Q: What does r2SCAN+rVV10 give for CsBr2F in P4/mmm?
A: The magnetic moment is 0.00 μ_B/atom.

Q: What does r2SCAN give for AlGeNa in P4/nmm, no. 129?
A: The LSPR quality factor −ε′/ε″ (λ = 300 nm) is 0.31, the optical reflectance for 300 nm light is 61 %, the visible light transmittance of a film 10 nm thick is 34 % and the difference in reflectivity between polarization directions at a wavelength of 300 nm is 18 points.